Calculations on Cu on Si's site in 4H-SiC in P63mc (4H polytype, charge +1, spin 1, on the hexagonal site of Si, about C1 symmetry, nucleus: C with 3 Si at 1.87 to 1.90 Å and 1 Cu at 2.00 Å, 3.3 Å from the atom with the most spin) with DD-PBE0 on HSE06 geometries yield a ¹³C isotropic hyperfine parameter a$_{iso}$ of 13.8 MHz, a ¹³C anisotropic hyperfine parameter b (A∥ = a + 2b) of 10.7 MHz and an atomic spin population (Voronoi partitioning) of 0.231 electrons.